First-principles data

| Formula | Case | Theory | Shortest bond from adsorbate C to surface Ru [Å] | Longest C-H bond length within the adsorbate [Å] | C-C bond length within the adsorbate [Å] |
|---|---|---|---|---|---|
| C₂H₅ on ruthenium(0001) with a Me-amd precoverage of 3.1 per nm² | 1.59 nm² cell, Me-amd: N,N'-dimethylacetamidinate | rev-vdW-DF2 | 2.16 | 1.12 | 1.52 |